Crystal  Symmetry  Method  RPBE ΔE<sub>ads</sub>(*O) [eV]  RPBE ΔE<sub>ads</sub>(*N) [eV]  DFT-RPBE ΔΔE_ads(N − O) [eV]
tetragonal PrRh2Ge2(001)  #139  RPBE  -0.89  -0.17  0.719